First-principles data

Ti3WC4 (P4/mmm) / r²SCAN / magnetic moment 0.0 μB per atom